Computed values

amorphous InGaZnO4 of low density (4.75 g/cm³), O atom (of a hydroxyl; neighbours Zn at 2.21 Å (which has 4 O), In at 2.26 Å (6 O), In at 2.43 Å (6 O); H at 0.973 Å; 0.97 Å from the defect) at interstitial H (charge +1; as a hydroxyl; nearest metals Zn at 2.6 Å, In at 2.6 Å, In at 2.7 Å, Ga at 3.3 Å and Ga at 3.6 Å)
functional: LAK on r²SCAN geometries
remark: such values missed their lab check; a learned potential made the glass; includes a lasting rearrangement of the glass
oxygen-17 quadrupolar coupling C_Q: -5.67 MHz
electric field gradient asymmetry parameter: 0.45